Computed values

Compound & Symmetry & Method & Mixing energy relative to KBr and RbBr in the Fm$\bar{3}$m structure [meV per atom] \\
\hline
ordered Rb$_{0.75}$K$_{0.25}$Br & Pm$\bar{3}$m & PBE & 5.213 \\